- CoNi3B2 (Fmm2), (110) surface, 5.4 Å thin film: WC electronic DOS in a window of about ±0.2 eV centered on the Fermi energy 0.929 states/eV per atom, spin polarisation of the electronic states near the Fermi level -26.75 %, highest spin moment of any atom 0.876 μB